monoclinic Cr2TiSe4 (Cm) was studied in r2SCAN, where its volume equals 20.3 Å³/atom.

Within r2SCAN, tetragonal Ca5Ga2Bi (I4/mcm) is found to have a resistivity times mean free path along worst axis of 63.6 ×10⁻¹⁶ Ω m² and a spin polarisation of current of -26 %.

Within r2SCAN, tetragonal BaRh4Ge6 (I-42m) is found to have a reflectance (450 nm) of 52 %, a reflectance (550 nm) of 53 %, a reflectance (633 nm) of 50 % and a reflectance (650 nm) of 49 %.

Within r2SCAN, tetragonal ZrPd6Ag (P4/mmm) is found to have a bulk modulus of 170 GPa.

trigonal CaAg8Bi3 (P3m1) was studied in r2SCAN, where its colour CIELAB (L*) equals 83, its colour CIELAB (a*) equals -1, its colour CIELAB (b*) equals 2 and its colour CIELAB (C*) equals 2.

Sc2Pt3Zn2 (C2/m) was studied in r2SCAN, where its nearest neighbours (Pt–Zn) equals 2.54 Å and its nearest neighbours (Sc–Pt) equals 2.71 Å.

tetragonal Li2PaNpN4 (I-4m2) was studied in r2SCAN, where its calculated least direct gap equals 0.80 eV and its calculated band gap with spin-orbit coupling equals 0.46 eV.

triclinic C15H15CuN2O6P (P-1) was studied in r²SCAN+rVV10, where its field gradient Vzz (Cu) equals -12.5 ×10²¹ V/m², its field gradient's asymmetry (Cu) equals 0.15, its quadrupole coupling size (Cu) equals 66.3 MHz, its highest NQR line (Cu) equals 33.3 MHz, its field gradient Vzz (P) equals 3.42 ×10²¹ V/m² and its field gradient's asymmetry (P) equals 0.45.

tetragonal LaAuTe2 (P-421m) was studied in r²SCAN+rVV10, where its calculated least direct gap with spin-orbit coupling equals 0.45 eV.

rhombohedral Hg3(BO3)2 (R-3c) was studied in r²SCAN+rVV10, where its electron mass (in the ab plane) equals 1.1 m_e and its electron mass (along c) equals 2.1 m_e.

orthorhombic DyFe6Ga6 (Immm) was studied in r2SCAN, where its shear modulus equals 72.2 GPa, its Young's modulus equals 182 GPa, its Poisson ratio equals 0.26, its density equals 8.25 g/cm³, its hydrostatic bulk modulus equals 127 GPa and its universal anisotropy index equals 0.36.

Within r2SCAN, tetragonal La2RuRhB2N2 (P-4m2) is found to have an absorption of a small sphere in water (400 to 700 nm) of 19 μm²/μm³ and an absorption of a small sphere in water (700 to 1350 nm) of 7.8 μm²/μm³.